Calculated properties

Q: What does r2SCAN+rVV10 give for CdIn2SiAs4 in I-42m, No. 121?
A: The root mean square atomic displacement (Cd, ∥ c, 298 K) is 0.131 angstrom, the rms displacement of Cd perpendicular to c at 298 K is 0.124 angstrom, the root mean square atomic displacement (In, ∥ c, 298 K) is 0.110 angstrom, the rms displacement of In perpendicular to c at 298 K is 0.110 angstrom, the root mean square atomic displacement (Si, ∥ c, 298 K) is 0.090 angstrom and the rms displacement of Si perpendicular to c at 298 K is 0.093 angstrom.

Q: What does r2SCAN give for barium chromium nitride (Ba2CrN3) in P-1, No. 2?
A: The root-mean-square displacement of barium atoms along a at 298 K is 0.103 angstrom, the u_rms(Ba) along b at 298 K is 0.091 angstrom, the root mean square atomic displacement (Ba, ∥ c, 298 K) is 0.092 angstrom, the root-mean-square displacement of chromium atoms along a at 298 K is 0.074 angstrom, the u_rms(Cr) along b at 298 K is 0.074 angstrom and the root mean square atomic displacement (Cr, ∥ c, 298 K) is 0.070 angstrom.

Q: What does r2SCAN+rVV10 give for cadmium zinc tin arsenide (CdZnSn2As4) in I-4, No. 82?
A: The root mean square atomic displacement (As, ∥ c, 298 K) is 0.103 angstrom and the rms displacement of As perpendicular to c at 298 K is 0.102 angstrom.

Task: estimate the r2SCAN+U result for magnesium nickel manganese oxide (Mg14NiMnO16) in P4/mmm, No. 123.
Answer: root mean square atomic displacement (Mg, ∥ c, 298 K) 0.064 angstrom, rms displacement of Mg perpendicular to c at 298 K 0.064 angstrom, root mean square atomic displacement (Ni, ∥ c, 298 K) 0.058 angstrom, rms displacement of Ni perpendicular to c at 298 K 0.059 angstrom, root mean square atomic displacement (Mn, ∥ c, 298 K) 0.059 angstrom and rms displacement of Mn perpendicular to c at 298 K 0.064 angstrom

Q: What does r2SCAN give for gallium tin oxide (Ga4SnO8) in C2/m, No. 12?
A: The root-mean-square displacement of oxygen atoms along a at 298 K is 0.079 angstrom, the u_rms(O) along b at 298 K is 0.068 angstrom and the root mean square atomic displacement (O, ∥ c, 298 K) is 0.077 angstrom.

Task: estimate the r2SCAN result for yttrium nickel silicide (YNi4Si) in Cmmm, No. 65.
Answer: root-mean-square displacement of silicon atoms along a at 298 K 0.079 angstrom, u_rms(Si) along b at 298 K 0.066 angstrom and root mean square atomic displacement (Si, ∥ c, 298 K) 0.064 angstrom

Q: What does r2SCAN give for lanthanum platinum oxide (LaPtO3) in Pbcm, No. 57?
A: The root-mean-square displacement of oxygen atoms along a at 298 K is 0.100 angstrom, the u_rms(O) along b at 298 K is 0.092 angstrom and the root mean square atomic displacement (O, ∥ c, 298 K) is 0.080 angstrom.

Task: estimate the r2SCAN result for LiBa2B5O10 in P21/m, No. 11.
Answer: root-mean-square displacement of lithium atoms along a at 298 K 0.102 angstrom, u_rms(Li) along b at 298 K 0.103 angstrom, root mean square atomic displacement (Li, ∥ c, 298 K) 0.099 angstrom, root-mean-square displacement of barium atoms along a at 298 K 0.089 angstrom, u_rms(Ba) along b at 298 K 0.096 angstrom and root mean square atomic displacement (Ba, ∥ c, 298 K) 0.093 angstrom

Task: estimate the r2SCAN result for neodymium orthoborate in Pnma, No. 62.
Answer: root-mean-square displacement of oxygen atoms along a at 298 K 0.094 angstrom, u_rms(O) along b at 298 K 0.083 angstrom and root mean square atomic displacement (O, ∥ c, 298 K) 0.083 angstrom

Task: estimate the r2SCAN result for SrMg2Au in Cmcm.
Answer: root-mean-square displacement of gold atoms along a at 298 K 0.104 angstrom, u_rms(Au) along b at 298 K 0.113 angstrom and root mean square atomic displacement (Au, ∥ c, 298 K) 0.109 angstrom

Q: What does r2SCAN give for scandium nickel silicide (ScNiSi) in Pnma, No. 62?
A: The root-mean-square displacement of silicon atoms along a at 298 K is 0.079 angstrom, the u_rms(Si) along b at 298 K is 0.066 angstrom and the root mean square atomic displacement (Si, ∥ c, 298 K) is 0.072 angstrom.

Q: What does r2SCAN give for Ca2BeSi2O7 in P-421m, No. 113?
A: The root mean square atomic displacement (O, ∥ c, 298 K) is 0.077 angstrom and the rms displacement of O perpendicular to c at 298 K is 0.089 angstrom.

Q: What does r2SCAN+U+rVV10 give for Ni(NO3)2·2H2O in P21/c, No. 14?
A: The root-mean-square displacement of hydrogen atoms along a at 298 K is 0.203 angstrom, the u_rms(H) along b at 298 K is 0.192 angstrom, the root mean square atomic displacement (H, ∥ c, 298 K) is 0.222 angstrom, the root-mean-square displacement of oxygen atoms along a at 298 K is 0.111 angstrom, the u_rms(O) along b at 298 K is 0.137 angstrom and the root mean square atomic displacement (O, ∥ c, 298 K) is 0.119 angstrom.

Q: What does r2SCAN give for Mg6Se5S in C2/m, No. 12?
A: The root-mean-square displacement of sulfur atoms along a at 298 K is 0.088 angstrom, the u_rms(S) along b at 298 K is 0.088 angstrom and the root mean square atomic displacement (S, ∥ c, 298 K) is 0.088 angstrom.

Task: estimate the r2SCAN+U result for Ta3W(PO4)6 in R3, No. 146.
Answer: root mean square atomic displacement (Ta, ∥ c, 298 K) 0.065 angstrom, rms displacement of Ta perpendicular to c at 298 K 0.062 angstrom, root mean square atomic displacement (W, ∥ c, 298 K) 0.071 angstrom, rms displacement of W perpendicular to c at 298 K 0.066 angstrom, root mean square atomic displacement (P, ∥ c, 298 K) 0.076 angstrom and rms displacement of P perpendicular to c at 298 K 0.070 angstrom

Q: What does r2SCAN+rVV10 give for cesium mercury selenide (Cs2Hg3Se4) in Ibam, No. 72?
A: The root-mean-square displacement of selenium atoms along a at 298 K is 0.152 angstrom, the u_rms(Se) along b at 298 K is 0.149 angstrom and the root mean square atomic displacement (Se, ∥ c, 298 K) is 0.149 angstrom.

Q: What does r2SCAN give for adamite (Zn2(AsO4)(OH))?
A: The root-mean-square displacement of zinc atoms along a at 298 K is 0.113 angstrom, the u_rms(Zn) along b at 298 K is 0.095 angstrom, the root mean square atomic displacement (Zn, ∥ c, 298 K) is 0.084 angstrom, the root-mean-square displacement of hydrogen atoms along a at 298 K is 0.129 angstrom, the u_rms(H) along b at 298 K is 0.162 angstrom and the root mean square atomic displacement (H, ∥ c, 298 K) is 0.210 angstrom.

Task: estimate the r2SCAN result for corundum-type indium oxide.
Answer: root mean square atomic displacement (In, ∥ c, 298 K) 0.069 angstrom, rms displacement of In perpendicular to c at 298 K 0.063 angstrom, root mean square atomic displacement (O, ∥ c, 298 K) 0.081 angstrom and rms displacement of O perpendicular to c at 298 K 0.073 angstrom

Task: estimate the r2SCAN+rVV10 result for barium gadolinium copper selenide (BaGdCuSe3) in Cmcm, No. 63.
Answer: root-mean-square displacement of copper atoms along a at 298 K 0.130 angstrom, u_rms(Cu) along b at 298 K 0.120 angstrom, root mean square atomic displacement (Cu, ∥ c, 298 K) 0.115 angstrom, root-mean-square displacement of selenium atoms along a at 298 K 0.089 angstrom, u_rms(Se) along b at 298 K 0.095 angstrom and root mean square atomic displacement (Se, ∥ c, 298 K) 0.096 angstrom

Task: estimate the r2SCAN result for the Cu-Al compound CuAl in Pnma, No. 62.
Answer: root-mean-square displacement of copper atoms along a at 298 K 0.104 angstrom, u_rms(Cu) along b at 298 K 0.074 angstrom, root mean square atomic displacement (Cu, ∥ c, 298 K) 0.082 angstrom, root-mean-square displacement of aluminum atoms along a at 298 K 0.086 angstrom, u_rms(Al) along b at 298 K 0.084 angstrom and root mean square atomic displacement (Al, ∥ c, 298 K) 0.091 angstrom

Q: What does r2SCAN give for magnesium orthosilicate in P-3m1, No. 164?
A: The root mean square atomic displacement (Mg, ∥ c, 298 K) is 0.071 angstrom, the rms displacement of Mg perpendicular to c at 298 K is 0.078 angstrom, the root mean square atomic displacement (Si, ∥ c, 298 K) is 0.051 angstrom, the rms displacement of Si perpendicular to c at 298 K is 0.064 angstrom, the root mean square atomic displacement (O, ∥ c, 298 K) is 0.065 angstrom and the rms displacement of O perpendicular to c at 298 K is 0.073 angstrom.

Task: estimate the r2SCAN+U result for calcium titanium niobium oxide (Ca2TiNbO6) in P21/m, No. 11.
Answer: root-mean-square displacement of calcium atoms along a at 298 K 0.083 angstrom, u_rms(Ca) along b at 298 K 0.089 angstrom, root mean square atomic displacement (Ca, ∥ c, 298 K) 0.081 angstrom, root-mean-square displacement of titanium atoms along a at 298 K 0.061 angstrom, u_rms(Ti) along b at 298 K 0.062 angstrom and root mean square atomic displacement (Ti, ∥ c, 298 K) 0.060 angstrom

Q: What does r2SCAN give for CaLu2O4 in Cmcm?
A: The root-mean-square displacement of calcium atoms along a at 298 K is 0.075 angstrom, the u_rms(Ca) along b at 298 K is 0.077 angstrom, the root mean square atomic displacement (Ca, ∥ c, 298 K) is 0.110 angstrom, the root-mean-square displacement of lutetium atoms along a at 298 K is 0.063 angstrom, the u_rms(Lu) along b at 298 K is 0.062 angstrom and the root mean square atomic displacement (Lu, ∥ c, 298 K) is 0.067 angstrom.

Q: What does r2SCAN give for CuB2O4 in I-42d?
A: The root mean square atomic displacement (Cu, ∥ c, 298 K) is 0.066 angstrom, the rms displacement of Cu perpendicular to c at 298 K is 0.063 angstrom, the root mean square atomic displacement (B, ∥ c, 298 K) is 0.059 angstrom, the rms displacement of B perpendicular to c at 298 K is 0.058 angstrom, the root mean square atomic displacement (O, ∥ c, 298 K) is 0.064 angstrom and the rms displacement of O perpendicular to c at 298 K is 0.061 angstrom.